crystal & space group & functional & mass density [g/cm^3] & decomposition energy ΔEd (compound minus competing phases) [meV per atom] & crystal binding energy relative to isolated atoms [eV per atom] \\
\hline
trigonal Ca₂Ga₂O₂Se₃ & P3̄m1 & DFT-r2SCAN & 4.22 & 54 & 4.44 \\